Hf2WTiO8 in Pm by revPBE -> mean density of states in a window of roughly ±0.4 eV centred on E_F 0.337 states/eV per atom, spin polarization P close to the Fermi level 39.65 %, largest local magnetic moment (spin contribution) 0.434 Bohr magnetons